## La4GeSbSe2 in P2/m
r2SCAN+rVV10 results
elastic constant (C46): 20.0 GPa

## Th₂PuP₃ in Immm
r2SCAN results
plasma frequency: 2.18 eV
rms Fermi velocity: 3.30 ×10⁵ m/s
resistivity times mean free path: 36.7 ×10⁻¹⁶ Ω m²
lowest plasma frequency: 2.03 eV
highest plasma frequency: 2.44 eV
resistivity times mean free path along best axis: 30.5 ×10⁻¹⁶ Ω m²

## BaSiAs₂ in C2/c
r2SCAN+rVV10 shifted to the HSE06 gap results
refractive index at long wavelengths: 3.01
electronic permittivity: 9.06
refractive index at 589 nm: 3.50
birefringence at long wavelengths: 0.017
birefringence at 589 nm: 0.041
onset of direct absorption at 1 per μm: 1.93 eV

## Sc4TiPd5 in P4/mmm
r2SCAN results
nearest neighbours (Ti–Pd): 2.74 Å
nearest neighbours (Sc–Pd): 2.84 Å

## Nb2Fe3Ni in P63/mmc
r2SCAN results
nearest neighbours (Fe–Fe): 2.37 Å
nearest neighbours (Fe–Ni): 2.44 Å
nearest neighbours (Nb–Ni): 2.81 Å

## Y₃Mg₂Pd₃In in Amm2
r2SCAN results
bulk modulus: 82 GPa

## Cs2DyLuS4 in P-3m1
r2SCAN+rVV10 results
nearest neighbours (Lu–S): 2.72 Å
nearest neighbours (Dy–S): 2.75 Å
nearest neighbours (Cs–S): 3.44 Å

## C₈H₁₄O₁₂Zn in P1̄
r2SCAN+rVV10 results
field gradient Vzz (Zn): -2.75 ×10²¹ V/m²
field gradient's asymmetry (Zn): 0.80
quadrupole coupling size (Zn): 8.11 MHz
highest NQR line (Zn): 2.22 MHz

## Hf₃Ni₇P₄ in C2/m
r2SCAN results
states at the Fermi level per eV per atom of its element (Hf 5d): 0.42
states at the Fermi level per eV per atom of its element (Ni 3d): 0.44
states at the Fermi level per eV per atom of its element (P 3p): 0.16

## MnBr2·2H2O in C2/m
r2SCAN+U+rVV10 results
electron density of states mass: 0.36 m_e
effective density of conduction states at 300 K: 5.4e+18 per cm³
distance to the next conduction band of its spin: 0.20 eV
hole mass: 2.6 m_e
hole density of states mass: 6.0 m_e
effective density of valence states at 300 K: 3.7e+20 per cm³

## IrAuZn in P4/nmm
r2SCAN results
volume: 15 Å³/atom

## Cr₂RhB₂ in Immm
r2SCAN results
bulk modulus: 188 GPa